Computed values

When one Zn atom on free-standing monolayer h-BN with a four-atom hole (one N and its three neighbours) whose 6 rim atoms each carry one H (where it lands) is calculated with r2SCAN+rVV10, the shortest Zn-H distance is 3.08 Å.